compound; system; functional; remark; quadrupole coupling C_Q of ⁷¹Ga [MHz]
amorphous InGaZnO4 of low density (5.24 g/cm³); Ga atom (bonded to 4 O at 1.82 to 1.89 Å) (the lower in coupling of 2 such), defect-free, quenched sample 4; r2SCAN with semicore states; "such values missed their lab check; a learned potential made the glass"; 13.4